First-principles data

## TiZrSc (Cmcm)
r²SCAN results
scandium 3d occupation number per atom: 1.9
barycentre of the filled part of the Sc 3d band referenced to the Fermi energy: -0.92 eV
zirconium 4d occupation number per atom: 3.2
barycentre of the filled part of the Zr 4d band referenced to the Fermi energy: -1.25 eV
titanium 3d occupation number per atom: 2.9
barycentre of the filled part of the Ti 3d band referenced to the Fermi energy: -1.10 eV

## PtLa4 (I4/m)
r²SCAN results
abs. cross section per particle volume (small sphere in water, 400–700 nm): 20 μm²/μm³
abs. cross section per particle volume (small sphere in water, 700–1350 nm): 4.1 μm²/μm³